Computed values

Task: estimate the r2SCAN+rVV10 result for VOCl3 adsorbed on α-cristobalite SiO2(101) with 4.9 single silanols per nm² (coverage 0.61 per nm², intact).
Answer: surface deformation energy 0.16 eV, adsorbate preparation energy 0.55 eV, E$_{int}$ between the deformed adsorbate and surface -1.24 eV, nonlocal vdW term of the adsorption energy -0.30 eV, ΔZPVE upon adsorption 0.02 eV and top harmonic vibrational wavenumber of the adsorbate 1081 cm⁻¹

Q: What does ωB97M-V/C-PCM//B3LYP-D4 with no outer waters give for [Al(H$_2$O)$_6$]³⁺(aq) + Br⁻(aq) ⇌ [AlBr(H$_2$O)$_5$]²⁺(aq) + H$_2$O (remark: the same calculation in ωB97M-V/SMD missed its lab check)?
A: The log10 of the stability constant at 25 °C is 3.6.

Q: What does DD-PBE0 on HSE06 geometries give for Cl on N's site in wurtzite AlN (P63mc) (charge +1, spin 1/2, about Cs symmetry)?
A: The N↑ − N↓ summed over all Al atoms is 0.64 electrons, the N↑ − N↓ summed over all Cl atoms is 0.00 electrons and the N↑ − N↓ summed over all N atoms is 0.35 electrons.

Q: What does LAK on r2SCAN geometries give for an O atom (bonded to 1 In, 2 Ga and 1 Zn; 3.58 Å from the defect) at an O vacancy holding one H (charge +1; as H on metal; the missing O was bonded to 3 Ga and 1 Zn; nearest metals Ga at 1.8 Å, Ga at 2.2 Å, Ga at 2.3 Å, Zn at 2.3 Å and Ga at 2.9 Å) in amorphous In-Ga-Zn oxide (In:Ga:Zn = 1:3:2) (remark: such values missed their lab check; a learned potential made the glass)?
A: The C_Q (e²qQ/h) of ¹⁷O is 2.84 MHz.

Task: estimate the LAK on r2SCAN geometries result for an In atom (neighbours O at 2.07, 2.09, 2.16 and 2.39 Å; H at 1.82 Å; nearest metal Zn at 3.03 Å; 1.82 Å from the defect) at interstitial H (charge -1; as H on metal; nearest metals In at 1.8 Å, Ga at 2.3 Å, Ga at 2.7 Å, Zn at 2.8 Å and Zn at 3.0 Å) in amorphous In-Ga-Zn oxide (In:Ga:Zn = 4:2:3) (remark: such values missed their lab check, which had only other elements; a learned potential made the glass; usually not the lowest form at this charge).
Answer: ¹¹⁵In nuclear quadrupole coupling constant (C_Q) 241 MHz and electric-field-gradient (EFG) asymmetry η 0.22

Task: estimate the scalar-relativistic ωB97M-V result for the chlorine–ruthenium neutral-atom pair in isolation (energies in the center-of-mass system, collision at zero impact parameter, lowest state found) (remark: not checked against measurements).
Answer: minimum interatomic separation R$_{min}$ in a collision at 1000 eV 0.553 Å and minimum interatomic separation R$_{min}$ in a collision at 3000 eV 0.379 Å

Q: What does ωB97M-V//r2SCAN+rVV10 give for a full inhibitor layer of butyl(dimethylamino)dimethylsilane (bound by SiMe2(nBu)(NMe2) + H* → SiC6H15* + C2H7N) on amorphous Al2O3 with 7.2 OH per nm² (1.11 nm² cell, 2.7 molecules per nm²) (remark: r2SCAN+rVV10 missed its lab check on layers' densities and losses; one patch of a glass that a learned potential made; the slab has a lower form)?
A: The average energy change of the reaction per molecule is -1.28 eV and the ΔE$_{rxn}$ for re-adsorbing the most weakly bound molecule is -1.33 eV.

Q: What does DFT-LDA give for non-polar orthorhombic HfO$_2$ (space group Pbcn) co-doped with 12.5 cat.% Ga and 12.5 cat.% Nb (unstressed, disorder represented by a single Hf$_{24}$Ga$_4$Nb$_4$O$_{64}$ quasirandom cell) (remark: not checked against measurements)?
A: The total energy difference with respect to the polar Pca2_1 polymorph is 56.8 meV per formula unit.

Q: What does transition-state theory on ωB97M-V//r2SCAN+rVV10 give for the reaction [C2H5O]* + Hf(OtBu)4 → OtBu* + [C2H5O]Hf(OtBu)3 (Hf(OtBu)4 = tetrakis(tert-butoxo)hafnium) at a full inhibitor layer of ethanol (bound by EtOH + OH* → C2H5O* + H2O; 5.9 per nm²) on amorphous HfO$_2$ with 6.7 OH/nm² (supercell area 1.19 nm², p$_{gas}$ = 10 Pa) (remark: not checked against measurements; from a constrained structure, not a true saddle; in the adsorbed product the ligand only bridges to the surface; one patch of a glass that a learned potential made; the constraint may raise the top; with estimated vibrations)?
A: The log10 of the reverse rate constant in s⁻¹ at 250 °C is 9.5.

Q: What does transition-state theory on optB88-vdW//r2SCAN+rVV10 (no better than guessing on published processes) give for the initial uptake of MoOF4 after the inhibitor acetylacetone (enol) (100 Pa; a full layer wherever it stays) on bare W(110) versus amorphous Si$_3$N$_4$ with 4.3 NH$_2$ and 4.3 NH per nm² (precursor pressure at the surface 10 Pa) (remark: r2SCAN+rVV10 missed its lab check on sticking probabilities; first steps on ideal surfaces, not a film's selectivity; one patch of a glass that a learned potential made; the limits are for a further step that takes 1 s or no time; the slab has a lower form; this approach missed its lab check on selectivity; uptake on W(110) may be too high)?
A: The lower estimate of log10 of the relative uptake rate, W(110) vs. Si$_3$N$_4$, at T = 250 °C is 8.0, the lower estimate of log10 of the relative uptake rate, W(110) vs. Si$_3$N$_4$, at T = 400 °C is 2.9, the lower estimate of log10 of the relative uptake rate, W(110) vs. Si$_3$N$_4$, at T = 550 °C is -0.4, the upper limit of log10(R_W(110)/R_Si$_3$N$_4$) for uptake at 250 °C is 9.4, the upper limit of log10(R_W(110)/R_Si$_3$N$_4$) for uptake at 400 °C is 7.5 and the upper limit of log10(R_W(110)/R_Si$_3$N$_4$) for uptake at 550 °C is 5.7.

Q: What does r2SCAN+rVV10//rev-vdW-DF2 give for the reaction CHNH* → CH* + NH* on Mo/Si-terminated tetragonal MoSi2(110) (remark: not checked against measurements)?
A: The reaction energy with each species adsorbed separately is -1.25 eV.

Task: estimate the LAK on r2SCAN geometries result for heavily arsenic-doped 3C-SiC (F-43m) with 1.56% silicon-site substitution (7.6×10²⁰ cm⁻³) (periodically repeated neutral dopants, lattice constants fixed at the undoped r2SCAN values, no SOC) (remark: the same calculation in HSE06 missed its lab check).
Answer: calculated doping-induced change in the separation of the host-like conduction and valence band edges -0.029 eV

Task: estimate the r2SCAN-D4//ωB97X-D3(BJ) result for the gas-phase dissociative electron attachment e⁻ + YCl2(SMe) → YCl(SMe) + Cl⁻ (remark: not checked against measurements).
Answer: thermodynamic threshold energy at 0 K 1.82 eV

Q: What does CCSD(T)//ωB97X-D3(BJ) give for the gas-phase electron-impact dissociative ionization As(O)H + e⁻ → H⁺ + AsO + 2e⁻ (remark: not checked against measurements)?
A: The thermodynamic threshold energy at 0 K is 16.10 eV.

Q: What does LAK on r2SCAN geometries give for an In atom (bonded to 4 O; to 5 O without the defect; 3.67 Å from the defect) at an O vacancy (charge +2; the missing O was bonded to 1 In and 2 Ga; nearest metals Ga at 1.6 Å, Ga at 2.1 Å, In at 2.3 Å, In at 3.3 Å and Zn at 3.6 Å) in amorphous InGaZnO$_4$ generated with a cooling rate of 270 K/ps (remark: such values missed their lab check, which had only other elements; a learned potential made the glass; includes a lasting rearrangement of the glass)?
A: The ¹¹⁵In nuclear quadrupole coupling constant (C_Q) is 230 MHz.

Task: estimate the r2SCAN meta-GGA result for Ta at the Σ17 (530)[001] symmetric tilt grain boundary in bcc Mo (substituting for Mo 2.6 Å from the boundary plane, one solute atom per 0.87 nm²) (remark: this method missed its lab check).
Answer: E$_{seg}$ relative to a substitutional site in bulk Mo (negative if bound) 0.21 eV